Formula	Space group	Case	Method	Remark	Magnetization M [μB/atom]
TiMoVO6	P-31c, No. 163	on the lattice of TiMoTaO6	PBEsol	-	0.33
VTl2F4	I4/mmm	-3% biaxial strain in the (110) plane, other dimensions held	r²SCAN	-	0.43
Ru4IrCo	P3m1, No. 156	-2.4% uniaxial strain along [11-20]	PBEsol	-	0.20
BaCoO2	Cmme, No. 67	+1.5% biaxial strain in the (010) plane	AM05	-	0.00
Fe4Pt	I4/m, No. 87	-	PBEsol	-	2.19
MgMnTeO6	P312, No. 149	at 6 GPa	PBEsol	not the ground state	0.33
MnCuSn	Pnma, No. 62	-	PBEsol	-	1.08
RuAgF6	R-3, No. 148	-1.2% uniaxial strain along [0001]	SCAN	doubtful: the run may have ended in a false, metastable or unconverged electronic or spin state	0.06
FeZrF6	P4/mmm, No. 123	P4/mmm order with 67% unlike pairs	PBEsol	-	0.50
Nb2Co	P-3m1, No. 164	-1% biaxial strain in the (0001) plane	PBEsol	-	0.33
CrAu5	C2/m, No. 12	+2% uniaxial strain along [001]	r²SCAN	-	0.00
CsEuTe2	P63/mmc, No. 194	+1.2% uniaxial strain along [0001]	PBEsol	-	1.52